With DFT (PBEsol), we obtain for a (111) slab of copper (≈10 Å thick, Cu → Ni substitution at the outermost Cu sites) a total magnetic moment per atom of 0.15 μB/atom.
Calculations on the (010) surface of MnCoP [Pnma] (3.4 Å film) with DFT (PBEsol) yield a total magnetic moment per atom of 1.11 μB/atom.